Computed values

## film of hexagonal Si3N4(0001) on NaLuS2(0001)
r2SCAN+rVV10 results
work per unit area to separate the interface into two free surfaces: 1.11 J m-2
d_min (film–substrate): 2.25 Å
interface dipole potential: 4.19 eV

## film of Ta(110) on Ba2ZnN2(001), coincidence cell 3
r2SCAN+rVV10 results
remark: this method failed a lab check: work of separation
work per unit area to separate the interface into two free surfaces: 2.24 J m-2